Calculated properties

- tetragonal ScTi2V (#123): r2SCAN electrons per atom (filled shells, Sc 3d) 1.8, band centre from the Fermi level (filled shells, Sc 3d) -1.20 eV, electrons per atom (filled shells, Ti 3d) 2.9, band centre from the Fermi level (filled shells, Ti 3d) -1.25 eV, electrons per atom (filled shells, V 3d) 4.0, band centre from the Fermi level (filled shells, V 3d) -1.38 eV
- tetragonal RbKH2Cl4 (#97): r2SCAN electrons per atom (filled shells, Rb 4p) 6.0, band centre from the valence band top (filled shells, Rb 4p) -8.17 eV, electrons per atom (filled shells, K 3p) 6.0, band centre from the valence band top (filled shells, K 3p) -11.31 eV, electrons per atom (filled shells, H 1s) 0.5, band centre from the valence band top (filled shells, H 1s) -4.43 eV